Na2CoPt2O6 [C2/m] was studied in r²SCAN+U shifted to the HSE06 gap, where its E_onset (direct absorption, α = 1/μm) equals 3.33 eV, its calculated excess of the optical onset over the energy gap equals 0.22 eV, its E_onset (direct absorption, α = 10/μm) equals 3.81 eV, its 589 nm absorption coefficient due to k-conserving transitions equals 0.00 per μm and its ideal solar conversion efficiency of a 0.5 micron thick PV cell without phonon-assisted absorption equals 2.0 %. YbFeF6 [R-3] was studied in r²SCAN+U shifted to the HSE06 gap, where its E_onset (direct absorption, α = 1/μm) equals 5.96 eV, its calculated excess of the optical onset over the energy gap equals 0.72 eV, its E_onset (direct absorption, α = 10/μm) equals 7.43 eV, its 589 nm absorption coefficient due to k-conserving transitions equals 0.00 per μm and its ideal solar conversion efficiency of a 0.5 micron thick PV cell without phonon-assisted absorption equals 0.0 %.